Formula, Space group, System, Functional, Remark, Result
clean Ru(0001) surface versus an a-HfO2 surface with 6.7 OH groups per nm², -, "initial uptake of HfCl4 after the inhibitor 3-hexyne (100 Pa; a full layer wherever it stays), precursor at 10 Pa", transition-state theory on optB88-vdW//r²SCAN+rVV10 (no better than guessing on published processes), "r2SCAN+rVV10 missed its lab check on sticking probabilities; first steps on ideal surfaces, not a film's selectivity; one patch of a glass that a learned potential made; the limits are for a further step that takes 1 s or no time; this approach missed its lab check on selectivity; uptake on HfO2 may be too high; uptake on Ru(0001) is rough", lower limit of log10 of the uptake-rate ratio Ru(0001)/HfO2 at 150 °C -20.8; lower limit of log10 of the uptake-rate ratio Ru(0001)/HfO2 at 250 °C -20.1; lower limit of log10 of the uptake-rate ratio Ru(0001)/HfO2 at 350 °C -19.6; upper limit of log10 of the uptake rate on Ru(0001) over that on HfO2 at 150 °C -13.2; upper limit of log10 of the uptake rate on Ru(0001) over that on HfO2 at 250 °C -11.6; upper limit of log10 of the uptake rate on Ru(0001) over that on HfO2 at 350 °C -10.4
reaction ZrCpCl* → ZrCl* + (Cp)* on Si-terminated ZrSi2(021) (axes c < a < b), -, -, harmonic transition-state theory on optB88-vdW//rev-vdW-DF2, the same calculation in rev-vdW-DF2 missed its lab check on barriers; DFT didn't follow the whole path, log10(k_f/s⁻¹) at 200 °C -3.9; log10(k_f/s⁻¹) at 300 °C -0.8; log10(k_f/s⁻¹) at 400 °C 1.4; base-10 logarithm of the per-site reverse rate constant in s⁻¹ at 300 °C and unit coverages 7.6
amorphous-phase InGaZnO4, -, "Zn atom (bonded to 5 O; to 4 O without the defect; 3.16 Å from the defect) at interstitial H (charge -1; as a hydroxyl; nearest metals Ga at 2.2 Å, Ga at 2.5 Å, Ga at 2.7 Å, Zn at 2.8 Å and In at 3.0 Å)", r2SCAN meta-GGA, "such values missed their lab check; a learned potential made the glass; metals trap two of the electrons, and in HSE06 such forms are almost never as stable as charge +1; includes a lasting rearrangement of the glass", ⁶⁷Zn quadrupole coupling C_Q (eQV_zz/h) 16.3 MHz; η_Q 0.72
amorphous Si3N4 with 4.3 NH2 and 4.3 NH per nm², -, "tricarbonyl(trimethylenemethane)ruthenium adsorbed on a full inhibitor layer of CF3COOH (bound by CF3COOH + NH2* → C2O2F3* + NH3; 3.4 per nm²), less one molecule per cell,, 1.16 nm² cell", HSE06-D3(BJ)//r²SCAN+rVV10, not checked against measurements; one patch of a glass that a learned potential made; the slab has a lower form, "adsorption energy for molecular (undissociated) adsorption, negative if favourable -0.66 eV"
CuAl2, I4/mcm, "dissolved Au, rich limits set by the pure elements or spontaneous vacancies, ignoring other compounds", r2SCAN meta-GGA, this method missed its lab check; this route is in doubt, "equilibrium activation energy for diffusion by the Al vacancy mechanism, relative to its most stable site (Cu-rich limit) 1.38 eV; Q (V_Al mechanism, equilibrium, Al-rich, from the most stable site) 2.23 eV"
a-HfO2 slab with 6.7 surface OH per nm², -, "reaction O-H* + Hf(NMe2)4 → O-Hf(NMe2)3* + HNMe2 (Hf(NMe2)4 = tetrakis(dimethylamido)hafnium) at a full inhibitor layer of trichloro(propyl)silane (bound by Si(nPr)Cl3 + H* → SiC3H7Cl2* + HCl; 2.5 per nm²), less one molecule per cell,, 1.19 nm² cell, gas at 10 Pa", transition-state theory on optB88-vdW//r²SCAN+rVV10, "not checked against measurements; a surface atom is drawn up, over an unknown barrier; one patch of a glass that a learned potential made; with estimated vibrations", "250 °C desorption rate constant of the gaseous product, as log10(k/s⁻¹) 12.8"
bcc Mo(110) / Pnma Rh2Si(010) junction, -, "listed from the bottom up, matched at 6:1 surface cells, strained by up to 2.4%, each crystal's close-packed rows turned from the last one's by 5°", r²SCAN + Landauer transport, this method missed its lab check on sharp joins of pure metals; an idealized interface, area-normalized resistance 2.60 fΩ m²; mean electron reflectivity seen from the lower Mo 79.2 %; mean backscattering probability for electrons from the upper Rh2Si 49.4 %; areal Landauer conductance 0.2470 ×10¹⁵ S/m²
the reaction Ti(N(CH3)2)* → Ti* + N(CH3)2* on Si-terminated TiSi(210) (axes b < c < a), -, -, harmonic transition-state theory on r²SCAN+rVV10//rev-vdW-DF2, the same calculation in rev-vdW-DF2 missed its lab check on barriers, log10(k_f/s⁻¹) at 200 °C 0.5; log10(k_f/s⁻¹) at 300 °C 2.7; log10(k_f/s⁻¹) at 400 °C 4.3; base-10 logarithm of the per-site reverse rate constant in s⁻¹ at 300 °C and unit coverages 11.1
SiC, F-43m, "Ge substituting for C at an intrinsic stacking fault (ISF) on (111), charge 0, relative to its site in the bulk", HSE06 on r²SCAN geometries (VASP), not checked against measurements, "site energy at 0.3 Å from the fault center toward the anion face (hexagonal stacking) -0.025 eV; E_site at d = 2.2 Å from the fault center (cation-face side, hexagonal layer) -0.015 eV"
non-crystalline In–Ga–Zn oxide with [In]:[Ga]:[Zn] = 1:1:2, -, "O atom (bonded to 1 Ga and 2 Zn; 3.24 Å from the defect) at an O vacancy holding one H (charge +1; as H on metal; the missing O was bonded to 2 In and 2 Zn; nearest metals Zn at 1.9 Å, In at 2.1 Å, In at 2.5 Å, Zn at 3.0 Å and Ga at 3.4 Å)", r2SCAN meta-GGA, such values missed their lab check; a learned potential made the glass, oxygen-17 quadrupolar coupling C_Q 3.44 MHz; η_Q 0.58
excess fluorine atom in a-W2N, -, "in one cell, at the highest saddle of the easiest endless path, with nearby atoms W 2.06, W 2.08, W 2.26, W 2.51 Å away", r2SCAN meta-GGA, "a learned potential made the glass; no mode is imaginary here, as the unstable one also moves the host", vibration frequency of the softest of the three fluorine modes in a static host 48 cm^-1; middle of the three F normal-mode frequencies in a rigid host 269 cm^-1; ω_max of the three F vibrational modes in the frozen-host approximation 551 cm^-1
W, Im-3m, "free-standing 0.47 nm diameter [111] nanowire, 3 atoms per repeat", PBEsol on rescaled r²SCAN geometries, functionals differ widely on its moments, "electronic density of states at the Fermi energy, N(E_F) 1.79 states/(eV atom)"
Ir, Fm-3m, "F migration by the interstitial mechanism, under 1 bar of F2, as if the solution stayed dilute and no compound formed", r²SCAN + harmonic transition-state theory, not checked against measurements, log₁₀ of the permeability Φ (atoms m⁻¹ s⁻¹) at 100 °C -58.2; log₁₀ of the permeability Φ (atoms m⁻¹ s⁻¹) at 400 °C -24.1; log₁₀ of the permeability Φ (atoms m⁻¹ s⁻¹) at 800 °C -8.2
unsupported 6-cation-layer Hf0.5Zr0.5O2 (001) slab cleaved from the antipolar Pbca phase, -, "indexed on a 10.0 × 5.2 × 5.1 Å cell, Hf and Zr in alternate planes, with 2 H2O taken up on each face per 53 Å² cell", r²SCAN+rVV10, not checked against measurements, "expansion (+) or contraction (−) of the 1–2 cation layer spacing relative to bulk (numbering starts at the outermost layer, both faces averaged) -2.5 %; expansion (+) or contraction (−) of the 2–3 cation layer spacing relative to bulk (numbering starts at the outermost layer, both faces averaged) -0.1 %; expansion (+) or contraction (−) of the 3–4 cation layer spacing relative to bulk (numbering starts at the outermost layer, both faces averaged) -0.3 %"
gas-phase DI channel e⁻ + FeOF → 2e⁻ + FeO⁺ + F, -, -, CCSD(T)//ωB97X-D3(BJ), not checked against measurements; some of this molecule's thresholds have a large triples correction; a ground state's spin is unsure, minimum energy thermochemically required for the reaction at 0 K 13.72 eV
a-SiO2 with 4.1 surface OH sites per nm², -, "band of the symmetric N-C stretch of CH3 bonded to N (mixed with the rock of CH3 bonded to N; 2 modes per cell) at the reacting site before the step O-H* + O-Hf(C5H5)(NMe2)2* → (O)2Hf(C5H5)(NMe2)* + HNMe2 (earlier: HfCp(NMe2)3 binds at O-H and loses NMe2 as HNMe2), 1.5 nm² cell", GGA-PBEsol, "not checked against measurements; one small patch, and a learned potential made the glass", IR band intensity per simulation cell (electric field along the surface normal) 33 km/mol
alpha-Ge, -, Al at a substitutional site, DD-RSH-CAM, this method missed its lab check, highest stable charge state 0.00 e; minimum stable charge state -1 e
splitting of chemisorbed SiH2F2 into adsorbed SiHF2 and a hydrogen adatom on Si-terminated Mo3Si(110), -, -, optB88-vdW//rev-vdW-DF2, not checked against measurements, reaction energy with each species adsorbed separately 0.38 eV
boron at the coincidence-lattice interface of molybdenum (110) with the tantalum-terminated (0001) face of WC-type TaN, -, "one solute atom per 1.05 nm², matched at 15:14 surface cells, rotated by 0.4°, TaN strained by 1.4% and -0.7%", r2SCAN meta-GGA, "not checked against measurements; an idealized interface, with no sites tried inside the TaN; the host has moments that may be an artifact", interstitial-solute segregation energy to the TaN fracture surface from bulk molybdenum (negative for favorable segregation) -1.96 eV
antipolar o-Hf0.5Zr0.5O2 (Pbca) with 12.5% of cation sites occupied by Sc and 12.5% by Nb, -, "stress-free, one quasi-random Hf12Zr12Sc4Nb4O64 cell", GGA-PBEsol, not checked against measurements, "min(a_pc, b_pc, c_pc) 4.976 angstrom; intermediate axis length of the pseudocubic unit cell 5.038 angstrom; length of the longest pseudocubic cell edge 5.207 angstrom"
alpha-Al2O3, R-3c, "F substituting for O adjacent to a H interstitial, charge +1, spin 1/2, about C1 symmetry, nucleus: O with 4 Al at 1.87 to 1.97 Å and 1 H at 2.06 Å, 2.06 Å from the atom with the most spin", HSE06 hybrid DFT, this charge is never the stable one, isotropic ¹⁷O hyperfine constant A_iso -35.4 MHz; b(¹⁷O) in A∥ = a + 2b -8.67 MHz; quadrupolar coupling constant χ of oxygen-17 2.23 MHz; quadrupolar asymmetry parameter η_Q 0.43; spin-up minus spin-down electron count in the atom's Voronoi cell 0.047 electrons; s-projected spin magnetization within the atom's PAW sphere 0.004 electrons
Ta_2 on TiN(111) with the next N plane completely substituted by O, -, "lowest form found, unreacted with the surface", r²SCAN+rVV10, this method missed its lab check; rests on an intact structure that is metastable against reacting with the surface; an idealized termination, "average adatom–adatom binding energy per atom of the cluster, isolated-adatom reference (positive = attractive) -0.82 eV; E_detach (one atom to an isolated adatom) -1.65 eV; energy per atom relative to the bulk metal 3.30 eV; per-atom atomisation energy of the adsorbed cluster into gas-phase atoms, leaving the clean slab 5.00 eV"
gas-phase dissociative ionization e⁻ + SbPhCl2 → SbCl2⁺ + Ph + 2 e⁻, -, -, PBE0-D3(BJ)//ωB97X-D3(BJ), not checked against measurements, minimum energy thermochemically required for the reaction at 0 K 11.18 eV
gaseous NsBu2, -, name: di-sec-butylaminyl radical, r²SCAN-D4//ωB97X-D3(BJ), this method's mean absolute error is over its lab check's limit, AEA 0.74 eV